First-principles data

When BiCs₂Sb (P2₁/c) (temperature: 300) is calculated with Boltzmann equation in r2SCAN+rVV10, the average κ_lat (r2SCAN+vdW, 300 K) is 0.39 W/mK, the κ_lat along the lowest-conductivity axis (T = 300 K, BTE, r²SCAN) is 0.31 W/mK, the max/min LTC anisotropy at room temperature (DFT-r2SCAN + BTE) is 1.59, the mean relative phonon linewidth at room temperature (BTE, r2SCAN) is 4.10 % and the off-diagonal share of the lattice thermal conductivity at room temperature from r2SCAN Boltzmann transport is 18.00 %.

When half-Heusler NiSnZr (temperature: 300) is calculated with Boltzmann equation in r2SCAN+rVV10, the average κ_lat (r2SCAN+vdW, 300 K) is 18.7 W/mK, the κ_lat along the lowest-conductivity axis (T = 300 K, BTE, r²SCAN) is 18.72 W/mK, the max/min LTC anisotropy at room temperature (DFT-r2SCAN + BTE) is 1.00, the mean relative phonon linewidth at room temperature (BTE, r2SCAN) is 0.51 % and the off-diagonal share of the lattice thermal conductivity at room temperature from r2SCAN Boltzmann transport is 0.66 %. Experiment gives it a thermal conductivity of 10 W/(m K) (half-Heusler, lattice part, approximate).

We ran Boltzmann equation in r2SCAN+rVV10 on ruarsite (AsRuS) (P2₁/c) (temperature: 300) and found that its average κ_lat (r2SCAN+vdW, 300 K) is 35.1 W/mK, its κ_lat along the lowest-conductivity axis (T = 300 K, BTE, r²SCAN) is 32.14 W/mK, its max/min LTC anisotropy at room temperature (DFT-r2SCAN + BTE) is 1.20, its mean relative phonon linewidth at room temperature (BTE, r2SCAN) is 0.28 % and its off-diagonal share of the lattice thermal conductivity at room temperature from r2SCAN Boltzmann transport is 0.40 %.

When Cs₃InSb₂ (Immm) (temperature: 300) is calculated with Boltzmann equation in r2SCAN+rVV10, the average κ_lat (r2SCAN+vdW, 300 K) is 0.31 W/mK, the κ_lat along the lowest-conductivity axis (T = 300 K, BTE, r²SCAN) is 0.29 W/mK, the max/min LTC anisotropy at room temperature (DFT-r2SCAN + BTE) is 1.18, the mean relative phonon linewidth at room temperature (BTE, r2SCAN) is 5.70 % and the off-diagonal share of the lattice thermal conductivity at room temperature from r2SCAN Boltzmann transport is 22.00 %.

When CsNdO₂ (P6₃/mmc) (temperature: 300) is calculated with Boltzmann equation in r2SCAN+rVV10, the average κ_lat (r2SCAN+vdW, 300 K) is 6.41 W/mK, the κ_lat along the lowest-conductivity axis (T = 300 K, BTE, r²SCAN) is 4.41 W/mK, the max/min LTC anisotropy at room temperature (DFT-r2SCAN + BTE) is 1.68, the mean relative phonon linewidth at room temperature (BTE, r2SCAN) is 2.30 % and the off-diagonal share of the lattice thermal conductivity at room temperature from r2SCAN Boltzmann transport is 3.00 %.

When Sn3As4 (P-43m) (temperature: 300) is calculated with Boltzmann equation in r2SCAN+rVV10, the average κ_lat (r2SCAN+vdW, 300 K) is 9.5 W/mK, the κ_lat along the lowest-conductivity axis (T = 300 K, BTE, r²SCAN) is 9.52 W/mK, the max/min LTC anisotropy at room temperature (DFT-r2SCAN + BTE) is 1.00, the mean relative phonon linewidth at room temperature (BTE, r2SCAN) is 0.49 % and the off-diagonal share of the lattice thermal conductivity at room temperature from r2SCAN Boltzmann transport is 0.99 %.

We ran Boltzmann equation in r2SCAN+rVV10 on AlS₃Si (C2/m) (temperature: 300) and found that its average κ_lat (r2SCAN+vdW, 300 K) is 13.2 W/mK, its κ_lat along the lowest-conductivity axis (T = 300 K, BTE, r²SCAN) is 2.87 W/mK, its max/min LTC anisotropy at room temperature (DFT-r2SCAN + BTE) is 6.93, its mean relative phonon linewidth at room temperature (BTE, r2SCAN) is 1.11 % and its off-diagonal share of the lattice thermal conductivity at room temperature from r2SCAN Boltzmann transport is 2.14 %.

When In₃P₄Tl (P4̄3m) (temperature: 300) is calculated with Boltzmann equation in r2SCAN+rVV10, the average κ_lat (r2SCAN+vdW, 300 K) is 21.3 W/mK, the κ_lat along the lowest-conductivity axis (T = 300 K, BTE, r²SCAN) is 21.28 W/mK, the max/min LTC anisotropy at room temperature (DFT-r2SCAN + BTE) is 1.00, the mean relative phonon linewidth at room temperature (BTE, r2SCAN) is 0.29 % and the off-diagonal share of the lattice thermal conductivity at room temperature from r2SCAN Boltzmann transport is 0.53 %.